DFT results

We ran r2SCAN ΔSCF on HSE06 geometries on an O atom (bonded to 1 H at 0.97 Å, 1 Si at 1.70 Å and 1 Zr at 2.22 Å; bonded to the added H; 2.3 Å into the amorphous SiO2 from the SiO2/Hf0.5Zr0.5O2 interface nearest the channel's lower face) at interstitial H (charge +1; 2.8 Å into the amorphous SiO2 from the SiO2/Hf0.5Zr0.5O2 interface nearest the channel's lower face) in a stack of Hf0.5Zr0.5O2 on SiO2/Si(001) (remark: atoms' shifts narrowly missed their lab check; one small model of the interface) and found that its O 1s XPS chemical shift from the mean line inside the amorphous SiO2 on the top face of the channel in the defect-free stack is 1.44 eV.